Relaxed structures from a DFT study of the reaction O-InMe(dmp)* + H2O → O-In(OH)(dmp)* + CH4 (co-reactant's ligand exchange; following O-H* + InMe2(dmp) → O-InMe(dmp)* + CH4; the grafted In is bonded to two OH of the surface; dmp = 3-dimethylaminopropyl) on hydroxylated β-Ga2O3(010), with 5.8 terminal OH and 5.8 bridging OH per nm²

They can include metastable forms and reference structures, such as a clean host or a free molecule. Learned potentials proposed many of the starting structures, and made any amorphous part.

A slab (C5Ga48H44InNO89), relaxed in r2SCAN+rVV10 with the first 64 atoms held:
188
Lattice="11.595 0 0 -2.9132 11.8541 0 0 0 30" pbc="T T F"
H 0.086 2.013 6
H 5.876 2.017 6.003
H 3.481 5.823 6.08
H 9.279 5.826 6.08
H 0.776 6.104 6.14
H 6.575 6.106 6.142
H 3.143 9.469 6.338
H 8.938 9.467 6.337
O 2.661 6.245 6.366
O 8.458 6.245 6.366
O -0.102 5.953 6.536
O 5.697 5.956 6.538
O 8.56 10.249 6.75
O 2.764 10.25 6.752
O -0.211 1.915 6.909
O 5.583 1.913 6.912
H -0.789 7.461 7.334
H 5.008 7.463 7.335
H 4.661 0.448 7.402
H 10.461 0.448 7.402
H -1.98 11.414 7.382
H 3.818 11.414 7.382
H 4.384 3.201 7.571
H 10.173 3.206 7.567
Ga 0.117 4.928 8.009
Ga 5.914 4.929 8.009
Ga 2.827 6.977 7.999
Ga 8.624 6.977 8
O 1.466 0.061 8.066
O 7.262 0.062 8.067
O -1.32 7.886 8.054
O 4.476 7.888 8.054
O 1.3 11.826 8.138
O 7.098 11.827 8.137
O 1.547 3.789 8.156
O 7.344 3.789 8.156
O 4.306 3.982 8.152
O 10.102 3.982 8.155
O 1.374 8.075 8.206
O 7.172 8.075 8.206
Ga 1.709 9.922 8.244
Ga 7.506 9.922 8.244
Ga 1.116 1.959 8.26
Ga 6.912 1.959 8.261
Ga 2.921 4.041 9.534
Ga 8.717 4.042 9.535
Ga 4.236 1.048 9.644
Ga 10.034 1.049 9.644
O 2.686 2.036 9.598
O 8.483 2.036 9.598
O 0.06 5.902 9.586
O 5.857 5.903 9.587
O 2.857 5.961 9.554
O 8.654 5.961 9.554
Ga -0.03 7.827 9.558
Ga 5.768 7.827 9.558
O 0.17 9.834 9.603
O 5.967 9.835 9.604
Ga -1.381 10.825 9.586
Ga 4.416 10.825 9.586
O 2.834 9.941 9.747
O 8.632 9.941 9.747
O 0.026 1.931 9.768
O 5.823 1.93 9.769
O 4.149 3.971 11.047
O 9.946 3.984 11.049
O 4.509 7.877 11.041
O 1.538 3.846 11.132
O 7.339 3.852 11.132
Ga -0.036 4.846 11.07
Ga 5.758 4.834 11.063
Ga 2.895 7.009 11.071
Ga 8.706 6.998 11.084
O -1.282 7.877 11.072
O 1.325 8.011 11.144
O 7.134 8.01 11.135
O 4.399 11.82 11.147
O 4.271 0.038 11.179
O 10.074 0.046 11.186
Ga 1.33 1.866 11.216
Ga 7.129 1.872 11.217
Ga 1.543 9.978 11.211
Ga 7.353 9.989 11.207
O -1.4 11.81 11.162
O 8.565 2.06 12.646
Ga 2.978 4.043 12.556
Ga 8.774 4.051 12.559
O 0.041 5.895 12.58
O 5.856 5.894 12.562
O 2.819 5.96 12.589
O 8.634 5.975 12.62
Ga -0.132 7.817 12.635
Ga 5.689 7.807 12.559
O 5.892 9.796 12.643
Ga 4.349 1.059 12.711
Ga 10.142 1.069 12.725
O 0.173 1.911 12.74
O 5.959 1.927 12.738
O 2.773 2.054 12.656
O 0.094 9.802 12.683
O 2.713 9.933 12.721
O 8.513 9.931 12.739
Ga -1.474 10.812 12.722
Ga 4.319 10.806 12.687
O 4.296 4.004 14.002
O 10.069 3.955 13.995
O 4.398 7.826 14.008
O 1.638 3.907 14.149
Ga 0.054 4.855 14.075
Ga 5.881 4.901 14.086
Ga 2.795 6.973 14.125
O -1.349 7.845 14.147
O 4.262 0.027 14.233
O 10.059 0.031 14.242
Ga 7.2 1.889 14.241
O 7.412 3.886 14.168
Ga 8.64 6.984 14.174
O 1.245 7.946 14.167
O 7.049 7.936 14.155
Ga 1.48 9.943 14.237
Ga 7.23 9.953 14.206
O 4.372 11.834 14.224
Ga 1.401 1.884 14.252
O -1.434 11.81 14.289
Ga 3.185 4.006 15.491
Ga 8.98 3.982 15.508
Ga 5.49 7.856 15.52
O 0.008 1.971 15.629
O 8.551 2.143 15.64
O 2.763 2.176 15.627
O 0.054 5.822 15.63
O 5.909 5.948 15.62
O 5.861 9.696 15.599
O 5.825 1.914 15.714
O 2.868 5.904 15.684
O 8.633 5.853 15.667
Ga -0.214 7.781 15.737
O 0.09 9.743 15.726
O 2.771 9.902 15.654
O 8.523 9.866 15.675
Ga 4.378 10.77 15.742
Ga 4.183 1.024 15.766
Ga 10.001 1.017 15.804
Ga -1.443 10.756 15.825
H -0.06 2.746 16.215
H 5.676 2.755 16.196
H -0.407 5.326 16.346
H 5.444 5.468 16.34
H 3.482 6.405 16.323
H 9.144 6.407 16.365
H 7.997 10.135 16.451
O 4.512 4.032 16.858
O 10.258 3.987 16.914
O 4.309 7.624 16.942
H 1.745 7.1 17.026
O -1.676 7.599 16.951
O 1.068 7.767 17.187
O 4.056 0.12 17.349
O 10.197 0.064 17.327
H 7.008 0.664 17.253
O 4.471 11.634 17.344
In 1.758 9.805 17.458
O -1.416 11.523 17.466
H 3.096 0.136 17.607
H 0.625 0.009 17.715
H 4.214 3.822 17.746
H 6.384 11.744 17.657
H 9.935 3.769 17.791
H -1.285 7.453 17.817
H 4.749 7.608 17.838
H 6.636 9.309 18.114
H 7.452 7.806 18.585
H 4.559 9.82 18.831
C 6.793 8.605 18.934
N 5.505 8.054 19.345
H 2.972 7.729 19.386
C 2.112 9.707 19.59
C 4.571 9.134 19.682
H 7.298 9.142 19.753
H 2.409 10.7 19.933
C 3.149 8.646 19.958
H 1.139 9.477 20.031
H 6.359 6.314 20.123
C 5.672 7.103 20.432
H 4.947 9.714 20.544
H 4.714 6.648 20.685
H 3.048 8.373 21.015
H 6.08 7.583 21.337

A slab (C5Ga48H44InNO89), relaxed in r2SCAN+rVV10 with the first 64 atoms held:
188
Lattice="11.595 0 0 -2.9132 11.8541 0 0 0 30" pbc="T T F"
H 0.086 2.013 6
H 5.876 2.017 6.003
H 3.481 5.823 6.08
H 9.279 5.826 6.08
H 0.776 6.104 6.14
H 6.575 6.106 6.142
H 3.143 9.469 6.338
H 8.938 9.467 6.337
O 2.661 6.245 6.366
O 8.458 6.245 6.366
O -0.102 5.953 6.536
O 5.697 5.956 6.538
O 8.56 10.249 6.75
O 2.764 10.25 6.752
O -0.211 1.915 6.909
O 5.583 1.913 6.912
H -0.789 7.461 7.334
H 5.008 7.463 7.335
H 4.661 0.448 7.402
H 10.461 0.448 7.402
H -1.98 11.414 7.382
H 3.818 11.414 7.382
H 4.384 3.201 7.571
H 10.173 3.206 7.567
Ga 0.117 4.928 8.009
Ga 5.914 4.929 8.009
Ga 2.827 6.977 7.999
Ga 8.624 6.977 8
O 1.466 0.061 8.066
O 7.262 0.062 8.067
O -1.32 7.886 8.054
O 4.476 7.888 8.054
O 1.3 11.826 8.138
O 7.098 11.827 8.137
O 1.547 3.789 8.156
O 7.344 3.789 8.156
O 4.306 3.982 8.152
O 10.102 3.982 8.155
O 1.374 8.075 8.206
O 7.172 8.075 8.206
Ga 1.709 9.922 8.244
Ga 7.506 9.922 8.244
Ga 1.116 1.959 8.26
Ga 6.912 1.959 8.261
Ga 2.921 4.041 9.534
Ga 8.717 4.042 9.535
Ga 4.236 1.048 9.644
Ga 10.034 1.049 9.644
O 2.686 2.036 9.598
O 8.483 2.036 9.598
O 0.06 5.902 9.586
O 5.857 5.903 9.587
O 2.857 5.961 9.554
O 8.654 5.961 9.554
Ga -0.03 7.827 9.558
Ga 5.768 7.827 9.558
O 0.17 9.834 9.603
O 5.967 9.835 9.604
Ga -1.381 10.825 9.586
Ga 4.416 10.825 9.586
O 2.834 9.941 9.747
O 8.632 9.941 9.747
O 0.026 1.931 9.768
O 5.823 1.93 9.769
O 4.153 3.975 11.044
O 4.511 7.875 11.038
O 7.344 3.846 11.136
O 1.545 3.857 11.132
O 9.949 3.989 11.052
Ga 5.765 4.829 11.06
Ga -0.033 4.854 11.082
Ga 2.894 7.009 11.071
Ga 8.709 6.994 11.086
O -1.282 7.877 11.07
O 1.327 8.01 11.145
O 7.136 8.007 11.138
O -1.406 11.823 11.142
O 4.406 11.82 11.147
O 4.268 0.044 11.187
O 10.078 0.043 11.186
Ga 1.327 1.879 11.212
Ga 7.126 1.87 11.217
Ga 1.542 9.979 11.222
Ga 7.35 9.985 11.208
Ga 8.787 4.047 12.568
Ga 2.987 4.055 12.552
O 0.044 5.899 12.596
O 5.87 5.886 12.56
O 2.818 5.967 12.594
O 8.638 5.969 12.621
Ga -0.13 7.828 12.64
Ga 5.691 7.797 12.551
O 5.891 9.792 12.646
Ga 4.34 1.051 12.731
Ga 10.149 1.069 12.718
O 5.953 1.92 12.733
O 0.153 1.959 12.721
O 2.771 2.066 12.657
O 8.568 2.058 12.66
O 0.099 9.803 12.669
O 2.712 9.937 12.728
O 8.507 9.926 12.748
Ga -1.471 10.788 12.665
Ga 4.317 10.806 12.688
O 4.295 3.996 13.996
O 10.081 3.968 14.022
O 4.427 7.803 13.999
Ga 0.056 4.898 14.117
Ga 5.881 4.893 14.084
Ga 2.808 6.987 14.132
O -1.335 7.853 14.144
O 1.437 0.014 14.173
O 10.066 0.025 14.238
Ga 1.395 1.928 14.225
Ga 7.183 1.888 14.236
O 1.626 3.911 14.173
O 7.422 3.883 14.174
Ga 8.668 6.979 14.172
O 1.242 7.948 14.181
O 7.075 7.94 14.176
Ga 7.202 9.942 14.211
O 4.36 11.829 14.23
O 4.261 0.023 14.265
Ga 1.528 9.942 14.304
Ga 3.191 3.996 15.494
Ga 8.976 3.982 15.521
Ga 5.517 7.835 15.519
O 0.012 1.947 15.638
O 2.767 2.153 15.636
O 5.924 5.933 15.615
O 5.831 9.694 15.605
O 5.798 1.965 15.67
O 8.53 2.131 15.672
O 0.072 5.872 15.68
O 2.864 5.881 15.65
O 8.647 5.857 15.678
O 2.791 9.72 15.676
O -0.007 9.822 15.656
Ga 4.289 10.709 15.72
Ga -1.517 10.846 15.67
Ga 4.184 1.013 15.808
Ga 9.991 1.021 15.789
Ga -0.14 7.819 15.761
O 8.479 9.903 15.761
H -0.04 2.708 16.245
H 5.662 2.791 16.179
H 5.445 5.462 16.333
H 3.394 6.372 16.345
H 9.191 6.406 16.349
H -0.393 5.359 16.381
H 7.939 10.373 16.449
H 1.976 8.497 16.638
H 9.351 8.328 16.837
O 4.515 4.026 16.857
O 10.27 3.966 16.911
H 7.34 0.814 16.999
O 4.47 7.489 17.02
O -1.607 7.61 16.952
O 1.226 8.127 17.158
H 3.928 8.248 17.255
O -1.226 11.602 17.303
O 4.328 11.739 17.258
O 7.287 11.837 17.271
O 4.456 0.039 17.361
H 2.523 11.786 17.431
H 6.408 11.598 17.604
H 0.875 0.007 17.756
H 4.208 3.974 17.765
H 9.937 3.993 17.811
In 0.516 10.062 17.936
H 3.912 9.586 18.761
H 2.86 8.233 19.239
H -1.382 8.649 19.187
H 3.496 11.747 19.384
C 3.284 9.184 19.558
C -0.67 9.357 19.607
N 2.218 10.147 19.846
H 0.749 7.814 20.111
H -1.209 10.183 20.079
C 2.81 11.448 20.174
H 4.935 0.341 20.267
H 3.921 9.021 20.439
C 0.304 8.702 20.571
C 1.391 9.687 20.981
H 3.364 11.394 21.123
H 0.907 10.572 21.404
H -0.192 8.36 21.488
H 2.048 9.269 21.758

A slab (C5Ga48H44InNO89), relaxed in r2SCAN+rVV10 with the first 64 atoms held:
188
Lattice="11.595 0 0 -2.9132 11.8541 0 0 0 30" pbc="T T F"
H 0.086 2.013 6
H 5.876 2.017 6.003
H 3.481 5.823 6.08
H 9.279 5.826 6.08
H 0.776 6.104 6.14
H 6.575 6.106 6.142
H 3.143 9.469 6.338
H 8.938 9.467 6.337
O 2.661 6.245 6.366
O 8.458 6.245 6.366
O -0.102 5.953 6.536
O 5.697 5.956 6.538
O 8.56 10.249 6.75
O 2.764 10.25 6.752
O -0.211 1.915 6.909
O 5.583 1.913 6.912
H -0.789 7.461 7.334
H 5.008 7.463 7.335
H 4.661 0.448 7.402
H 10.461 0.448 7.402
H -1.98 11.414 7.382
H 3.818 11.414 7.382
H 4.384 3.201 7.571
H 10.173 3.206 7.567
Ga 0.117 4.928 8.009
Ga 5.914 4.929 8.009
Ga 2.827 6.977 7.999
Ga 8.624 6.977 8
O 1.466 0.061 8.066
O 7.262 0.062 8.067
O -1.32 7.886 8.054
O 4.476 7.888 8.054
O 1.3 11.826 8.138
O 7.098 11.827 8.137
O 1.547 3.789 8.156
O 7.344 3.789 8.156
O 4.306 3.982 8.152
O 10.102 3.982 8.155
O 1.374 8.075 8.206
O 7.172 8.075 8.206
Ga 1.709 9.922 8.244
Ga 7.506 9.922 8.244
Ga 1.116 1.959 8.26
Ga 6.912 1.959 8.261
Ga 2.921 4.041 9.534
Ga 8.717 4.042 9.535
Ga 4.236 1.048 9.644
Ga 10.034 1.049 9.644
O 2.686 2.036 9.598
O 8.483 2.036 9.598
O 0.06 5.902 9.586
O 5.857 5.903 9.587
O 2.857 5.961 9.554
O 8.654 5.961 9.554
Ga -0.03 7.827 9.558
Ga 5.768 7.827 9.558
O 0.17 9.834 9.603
O 5.967 9.835 9.604
Ga -1.381 10.825 9.586
Ga 4.416 10.825 9.586
O 2.834 9.941 9.747
O 8.632 9.941 9.747
O 0.026 1.931 9.768
O 5.823 1.93 9.769
O -1.292 7.883 11.04
O 4.514 7.875 11.037
O 7.343 3.847 11.135
O 1.543 3.851 11.135
O 4.152 3.983 11.053
O 9.95 3.98 11.053
Ga -0.033 4.847 11.075
Ga 5.766 4.842 11.079
Ga 2.898 7.014 11.059
Ga 8.706 6.998 11.075
O 1.33 8.015 11.135
O 7.135 8.007 11.144
O 4.271 0.048 11.187
O 10.073 0.046 11.186
Ga 1.33 1.874 11.216
Ga 7.123 1.87 11.215
Ga 1.538 9.991 11.232
Ga 7.353 9.989 11.216
O -1.408 11.821 11.154
O 4.403 11.818 11.151
Ga 8.785 4.045 12.566
Ga 2.986 4.057 12.566
O 0.025 5.913 12.576
O 5.864 5.88 12.599
O 2.807 5.97 12.571
O 8.621 5.96 12.598
Ga -0.126 7.847 12.575
Ga 5.689 7.8 12.555
O 0.089 9.808 12.643
Ga 4.347 1.043 12.734
Ga 10.152 1.066 12.72
O 0.168 1.935 12.739
O 5.952 1.931 12.731
O 2.781 2.066 12.661
O 8.571 2.061 12.666
O 5.901 9.792 12.651
O 2.705 9.95 12.746
Ga -1.467 10.81 12.706
Ga 4.325 10.797 12.69
O 8.51 9.94 12.752
O 4.263 4.04 14.038
O 10.076 3.986 14.03
O 4.406 7.83 13.979
O -1.427 7.861 14.03
Ga 0.054 4.907 14.094
Ga 5.872 4.878 14.138
Ga 2.79 7 14.092
Ga 8.598 6.953 14.144
O 1.217 7.948 14.149
O 10.091 0.028 14.241
Ga 1.42 1.92 14.237
Ga 7.193 1.891 14.229
O 1.613 3.933 14.161
O 7.447 3.911 14.18
O 7.043 7.94 14.187
Ga 7.249 9.949 14.238
O 4.395 11.831 14.226
O 4.283 0.042 14.291
O -1.43 11.848 14.251
Ga 1.563 9.95 14.363
Ga 8.962 3.975 15.529
Ga 3.147 4.058 15.535
Ga -0.302 7.856 15.53
Ga 5.473 7.86 15.518
O 5.84 2.097 15.591
O 2.773 2.207 15.605
O 0.07 5.948 15.632
O 2.794 5.956 15.631
O 0.062 9.696 15.621
O 5.87 9.714 15.627
Ga 4.265 1.164 15.749
O 0.049 1.978 15.664
O 8.563 2.106 15.676
O 5.868 5.945 15.675
O 8.639 5.882 15.682
O 2.833 9.749 15.712
Ga 4.318 10.728 15.717
Ga 10.053 1.024 15.782
O 8.576 9.907 15.752
Ga -1.366 10.811 15.774
H -0.06 2.778 16.213
H 3.348 6.492 16.288
H -0.405 5.473 16.351
H 5.351 5.476 16.371
H 9.173 6.386 16.362
H 8.049 10.343 16.462
H 6.154 2.345 16.571
H 3.595 8.397 16.712
H 7.654 0.878 16.917
O 10.275 4.018 16.889
O 4.237 7.68 16.911
O -1.374 7.548 17.027
O 4.192 4.21 17.098
O 7.364 -0.001 17.239
O 10.292 0.025 17.284
H -1.85 8.333 17.312
O 4.256 0.443 17.444
O -1.183 11.576 17.417
H 3.316 0.186 17.645
H 0.972 0.279 17.633
H 6.526 11.592 17.636
H 3.755 4.781 17.739
H 9.945 3.939 17.788
H 1.286 9.534 17.887
O 6.311 2.538 17.98
H 5.569 3.164 18.027
H 2.797 8.856 18.519
In 5.919 0.608 18.768
C 1.812 9.231 18.792
H 1.256 8.422 19.288
H -0.053 10.871 19.363
N 1.964 10.383 19.688
C 0.645 10.783 20.193
H 3.785 9.645 20.349
H 7.849 0.351 20.579
H 0.701 11.743 20.71
C 6.787 0.545 20.76
C 2.88 10.069 20.794
H 0.258 10.033 20.898
H 6.711 1.534 21.211
H 2.433 9.297 21.438
C 3.249 11.306 21.612
H 2.358 11.684 22.122
H 3.93 10.98 22.406
